First-principles data

[isotropic Eliashberg theory in PBEsol] ordered Sr₃Mg₀.₅Cd₀.₅ (P4/mmm, No. 123): superconducting temperature by isotropic Eliashberg theory = 0.0 K
[isotropic Eliashberg theory in PBEsol] AlB2 (P6/mmm): superconducting temperature by isotropic Eliashberg theory = 1.4 K